Calculated properties

| formula | system | theory | H···O distance to the nearest acceptor that the O–H bond points toward [Å] | donor–acceptor distance d(O···O) for the closest acceptor faced by O–H [Å] | ∠O–H···O (nearest acceptor faced by O–H) [°] |
|---|---|---|---|---|---|
| cubic Y2O3 | pair made of silicon on the yttrium site and the hydrogen interstitial (Si_Y–H_i), charge +2, C1 symmetry, atom: the defect's H, with 1 O and 3 Y as neighbours | r²SCAN | 1.76 | 2.59 | 139 |